Calculated properties

Crystal; Space group; Method; Bulk modulus [GPa]
AcSn3; Pm-3m; LDA; 63
orthorhombic NiPt3O6; Cmmm, #65; r2SCAN+U; 222
orthorhombic PbCeTeO6; Pna21, #33; PBEsol; 83
orthorhombic Rb4PbTiO6; Amm2, #38; r2SCAN+U; 49
monoclinic Na2MnTiS4; P2/m, #10; r2SCAN; 57
tetragonal Mg3Ga2P4; I-42m, #121; r2SCAN; 67
orthorhombic CaVO3; Pnma; r2SCAN+U; 185
monoclinic Ac2BeO4; P21/c, #14; r2SCAN; 116
rhombohedral ordered Ga0.2Al0.8; R-3m, #166; r2SCAN; 85
hexagonal K3Sb7O9S3; P63, #173; r2SCAN; 29
orthorhombic tricesium phosphate; Pnma, #62; r2SCAN; 31
ZnSb3O8; Immm; r2SCAN; 182
hexagonal In2Ga2GeO5N2; P63mc, #186; r2SCAN; 199
monoclinic CsCoMn2O6; C2/m, #12; r2SCAN+U; 69
rhombohedral WAsS; R-3m, #166; r2SCAN+rVV10; 66
cubic Ni12Cu8Al3B6; Fm-3m, #225; r2SCAN; 210